Calculated properties

Formula & Space group & Functional & Shear modulus [GPa] & Young's modulus [GPa] \\
\hline
LaFe4Al3O12 & P1 & r2SCAN+U & 115.3 & 294 \\